RbCaBrI2(010) surface (space group P21/m, #11), 9.2 Å thin film | DFT-r2SCAN | conduction band minimum below the vacuum level: 1.8 eV
KLiS, (100) film, about 13 Å thick, with Rb for the outermost K | DFT-PBEsol | conduction band minimum below the vacuum level: 1.4 eV
Bi5SbSe3Te6, neutral Te vacancy (site 5 of 6) in a sheet, 30-atom cell | DFT (LDA) (remark: doubtful) | conduction band minimum below the vacuum level: 4.8 eV
PbSnSe2 (space group R3m, #160), two-dimensional structure, 1-layer slab | DFT (LDA) (remark: doubtful) | conduction band minimum below the vacuum level: 5.2 eV
Ga3Al2P2Sb3(11-20) surface (space group R3m, #160), 6.2 Å thin film | DFT-r2SCAN | conduction band minimum below the vacuum level: 4.8 eV
In3BAs2Sb2(010) surface (space group Cm, #8), 4.2 Å thin film | DFT-r2SCAN | conduction band minimum below the vacuum level: 3.8 eV
MnSe2O5(001) surface (space group C2/c, #15), 12.7 Å thin film | r²SCAN+rVV10 | conduction band minimum below the vacuum level: 3.0 eV
BaSiF6 (space group Fm-3m), (110) surface, 12.1 Å film | TASK | conduction band minimum below the vacuum level: 0.4 eV
CaNiAsN (space group P4/nmm), (100) surface, 3.7 Å film | DFT (LDA) | conduction band minimum below the vacuum level: 3.2 eV
TiGeO4(100) surface (space group I-4m2, #119), 3.7 Å thin film | DFT (LDA) | conduction band minimum below the vacuum level: 5.1 eV
CaHfO3 (space group R-3), (11-20) surface, 5.5 Å film | DFT (LDA) | conduction band minimum below the vacuum level: 2.6 eV
SrLaAgSTe2(010) surface (space group Cmcm, #63), 7.2 Å thin film | WC | conduction band minimum below the vacuum level: 2.6 eV
LiAuH2(11-20) surface (space group R-3m, #166), 11.0 Å thin film | DFT-r2SCAN | conduction band minimum below the vacuum level: 3.7 eV
Ba2CrO3F (space group P4/nmm), (100) surface, 7.9 Å film | DFT-PBEsol | conduction band minimum below the vacuum level: 1.5 eV
Ga3AlN2As2(010) surface (space group Cm, #8), 7.1 Å thin film | DFT-r2SCAN | conduction band minimum below the vacuum level: 4.1 eV
YGaSe2(11-20) surface (space group R-3m, #166), 10.1 Å thin film | DFT-HSE06 | conduction band minimum below the vacuum level: 3.1 eV